Calculated properties

LaMnB (lanthanum manganese boride) [P4/nmm, no. 129] by r²SCAN+rVV10 (remark: the magnetic order is undecided) → magnetic moment 0.81 μB/atom
Pd9Te8 (palladium telluride) [Fm-3m, no. 225] by DFT (r2SCAN) → bulk modulus 73 GPa
Na6Cd2O2(O2)3 [R3m, no. 160] by DFT (r2SCAN) → density 3.97 g/cm³, energy above competing phases 45 meV/atom, cohesive energy 3.12 eV/atom
MoSi2O7 [Pnc2, no. 30] by r²SCAN+rVV10 → magnetic moment 0.00 μB/atom
CuFeO(OH)F2 [P1, no. 1] by r²SCAN+U+rVV10 → calculated least direct gap 2.29 eV
Mg4Hf3VN8 (magnesium hafnium vanadium nitride) [R-3m, no. 166], j: 0.1, double counting: fixed, bands: r2scan, kelvin: 600 by r²SCAN+DMFT at 600 K with J = 0.1 eV and a fixed double counting → magnetic ions' share of the states at the poorer edge of the gap by DMFT, taken as 0 if there is no gap or a wide band sets it 0.00 %
Sr3La3Al3Ti2ReO18 [P-1, no. 2] by hybrid DFT (HSE06) (remark: the magnetic order is undecided) → magnetic moment 0.00 μB/atom
Ti2Al2C3O (01-12) [P-3m1, no. 164] by DFT (r2SCAN) → work function 4.68 eV
intermetallic Fe8Sn [R-3, no. 148] by DFT (r2SCAN) → largest atomic moment 2.80 μB, magnetisation 2.14 T, size of the spin polarisation at Fermi level 33 %, lead of parallel spins over the best other order 250 meV per magnetic atom
SrMgAsF [P4/nmm, no. 129], light: 450, lifetime: 1, gap: HSE06, bands: semilocal by a photovoltaic cell's simulation (drift-diffusion, with HSE06's gap and AMSET on r²SCAN's bands) → cell efficiency under the laser at 450 nm 23.4 %, open-circuit voltage under the laser at 450 nm 1.52 V, short-circuit current per watt under the laser at 450 nm 217 mA/W, fill factor under the laser at 450 nm 71 %
Bi2Sc4Se9 [C2/m] by r²SCAN+rVV10 → density 5.48 g/cm³, cohesive energy 4.51 eV/atom
intermetallic TiW2Al [Fm-3m, no. 225] by DFT (r2SCAN) → largest atomic moment 0.19 μB, magnetisation 0.09 T, size of the spin polarisation at Fermi level 9 %
Y6C3N2 [C2/m, no. 12] by r²SCAN+rVV10 → formation energy -0.95 eV/atom
FeVS2 [C2/c] by r²SCAN+rVV10 → magnetic moment 0.00 μB/atom
GeAs2Se5 [C2, no. 5] by r²SCAN+rVV10 → density 4.96 g/cm³, energy above competing phases 14 meV/atom, cohesive energy 3.15 eV/atom
PbBi2MgO8 (lead bismuth magnesium oxide) [P-421m, no. 113] by hybrid DFT (HSE06) → calculated least direct gap 0.68 eV
AgTiF6 (silver titanium fluoride) [P-1, no. 2] by DFT (r2SCAN) → formation energy -2.77 eV/atom
Sr2MoOS3 [P1, no. 1] by DFT (r2SCAN) → largest atomic moment 0.82 μB, magnetisation 0.00 T, lead of parallel spins over the best other order -285 meV per magnetic atom
Na4Ni3AuF12 (sodium nickel gold fluoride) [P21/c, no. 14] by DFT (r2SCAN) → shear modulus 25 GPa, Young's modulus 68 GPa
Ag2SiO3 (110) [Cmc21, no. 36] by DFT (r2SCAN) → surface energy 0.60 J/m2
FeTh2N4 (iron thorium nitride) [I4/mmm, no. 139], (103) face by DFT-PBEsol → surface energy 1.46 J/m2
intermetallic Sr3Mo2Al3 [Pmmn, no. 59] by DFT (r2SCAN) → calculated band gap 0.00 eV
Zr2Cr3Si5 (zirconium chromium silicide) [Fmmm, no. 69] by DFT (r2SCAN) → density 5.24 g/cm³, energy above competing phases 340 meV/atom, cohesive energy 4.71 eV/atom, states at Fermi level 0.50 per eV per atom
CuWO3 (copper tungsten oxide) [C2/m, no. 12], spin-unpolarized by DFT (r2SCAN) → calculated band gap 0.00 eV